Calculated properties

Task: estimate the DFT-PBEsol result for Cu₂GaAl₂ [No. 156].
Answer: formation energy -0.14 eV/atom

Task: estimate the DFT (LDA) result for ReSTe [No. 160] (remark: doubtful: it includes the strain energy of another functional's geometry).
Answer: formation energy -0.14 eV/atom

Q: What does SCAN give for SrCdHf₂O₆ [No. 225]?
A: The formation energy is -3.14 eV/atom.

Q: What does SevenNet-l3i5 (machine-learned potential) give for AuAg₃Sn₄ [No. 10]?
A: The formation energy is -0.04 eV/atom.

Q: What does MACE-MPA-0 (machine-learned potential) give for LaNbO₄ [No. 31]?
A: The formation energy is -3.04 eV/atom.

Task: estimate the PBE+U result for RuV3O9 [C2/c].
Answer: formation energy -2.13 eV/atom

Q: What does DFT-PBE give for ZnSn₃O₄ [No. 123]?
A: The formation energy is -0.99 eV/atom.

Task: estimate the rVV10 result for Ge₂Si₃C₃Sn₂ [No. 156].
Answer: formation energy 0.34 eV/atom

Task: estimate the SCAN result for InAl₅As₆ [No. 25] (remark: doubtful: it includes the strain energy of another functional's geometry).
Answer: formation energy -0.55 eV/atom

Q: What does DFT-PBE give for YAl₃B₂N₆ [No. 156]?
A: The formation energy is -0.80 eV/atom.

Task: estimate the RPBE result for BaPbHf₂O₆ [No. 25] (remark: doubtful: it includes the strain energy of another functional's geometry).
Answer: formation energy -2.94 eV/atom

Task: estimate the MACE-MPA-0 (machine-learned potential) result for ordered SnS₁.₅Se₀.₅ [No. 8] (Cm order with 42% unlike pairs) (remark: doubtful: it includes the strain energy of another functional's geometry).
Answer: formation energy -0.36 eV/atom